Computed values

Sr₂TiPbO₆ (strontium titanium lead oxide) (space group I4/m) by SevenNet-l3i5+D3(BJ) (machine-learned potential) → volume 13 Å³/atom
GeScInSe4 (space group I-4m2) by GGA-PBEsol → lattice constant a 5.473 Å, lattice constant c 10.94 Å, density 5.555 g/cm³, mean distance to the nearest neighbour 2.694 Å, shortest distance from In to its first shell of neighbours 2.737 Å, longest distance from In to its first shell of neighbours 2.782 Å
CaCu5-type Cu₅La by GGA-PBE → density of states within about 0.2 eV of the Fermi level 0.679 states/eV per atom
Nb₂TiRe intermetallic (space group P2/m) by GGA-PBEsol → density of states within about 0.2 eV of the Fermi level 1.021 states/eV per atom
TaVSe₅ (tantalum vanadium selenide) (space group Pm) by GGA-PBE → formation energy -0.4 eV/atom
Mn₃Co₂O₅ (manganese cobalt oxide) (space group R-3m), ε_biax = -1.5% in the (11-20) plane by GGA-PBE → net magnetic moment 1.8 μB/atom
ZrWO₅ (zirconium tungsten oxide) (space group I4mm), external pressure of 2.5 GPa by LDA → mean electron effective mass 0.41 m_e
Hf₃Nb intermetallic (space group Pmm2), at the lattice parameters of Hf₃Zr by r²SCAN → density of states within about 0.2 eV of the Fermi level 1.137 states/eV per atom, mean Fermi velocity 3.039 10⁵ m/s
In4Ga2P3As3 (space group Cm), -3% biaxial strain in the (001) plane by LDA → longest distance from As to its first shell of neighbours 2.588 Å, strain normal to the (001) plane 2.224 %
TaNb₂Ru₉ intermetallic (space group P4/mmm), -1.6% [110] uniaxial strain by GGA-PBE → volume 15 Å³/atom
body-centered cubic Ta by GGA-PBEsol → Poisson's ratio (Hill average) 0.344, longitudinal speed of sound in a polycrystal 4.236 km/s; vs observed: Poisson's ratio 0.35 (annealed), longitudinal speed of sound 4.159 km/s (293 K)
ordered Sn₀.₈₇₅Si₀.₁₂₅ (space group P3m1), ε_biax = +1.5% in the (10-10) plane by GGA-PBEsol → energy relative to the unstrained cell 4.018 meV/atom, mean in-plane stress, positive in tension 1.229 GPa
CFKO₃Zn (space group P-6m2) by LDA → theoretical smallest direct gap 1.458 eV
Ta₂S₅ (tantalum sulfide) (space group I4/mmm) by WC → lowest optical phonon at the zone centre (negative if imaginary) -60.50 cm⁻¹
Zn₄Ga₂O₇ (zinc gallium oxide) (space group P6₃/mmc) by GGA-PBEsol (remark: without LO-TO splitting) → highest zone-center phonon frequency 649 cm-1
F₂GeO₄V₂ (space group Pnma), +2% biaxial strain in (100), no Poisson relaxation by HSE06 → theoretical band gap 3.1 eV
BiScO3 (space group R3c) by GGA-PBE → density 7.118 g/cm³, mean distance to the nearest neighbour 2.111 Å, lattice constant a 5.780 Å, lattice constant c 14.61 Å, mean distance from the Sc site to its 6 nearest neighbours 2.141 Å
Cs5Sr2As3 (space group I4/mmm) by PET-MAD-S 1.6 (machine-learned potential) → volume 42 Å³/atom
ordered Mg₀.₅Zn₀.₅SnO₃ (space group Pm), +1% [010] uniaxial strain by GGA-PBEsol → mean electron effective mass 0.15 m_e
Nb₃RuN₄ (niobium ruthenium nitride) (space group P3m1), ε_biax = -0.75% in the (0001) plane by GGA-PBEsol → lattice constant a 3.082 Å, lattice constant c 10.13 Å, density 8.683 g/cm³, mean distance to the nearest neighbour 2.124 Å, shortest distance from Nb to its first shell of neighbours 2.139 Å, longest distance from Nb to its first shell of neighbours 2.296 Å
FeCoNi intermetallic (space group P3m1), +1.5% biaxial strain in (0001), no Poisson relaxation by GGA-PBE → mean distance to the nearest neighbour 2.521 Å, shortest distance from Ni to its first shell of neighbours 2.518 Å, longest distance from Ni to its first shell of neighbours 2.536 Å
tetragonal PbTiO3 (space group P4mm) by GGA-PBE → lowest optical phonon at the zone centre (negative if imaginary) 93.65 cm⁻¹
ordered Al₀.₅Ga₁.₅NSb (space group Cm) by MACE-MPA-0 (machine-learned potential) (remark: without LO-TO splitting) → highest zone-center phonon frequency 451 cm-1
MgSnO₂ (magnesium tin oxide) (space group P4mm), external pressure of 6 GPa by LDA → hole mass (harmonic mean over directions) 0.545 m_e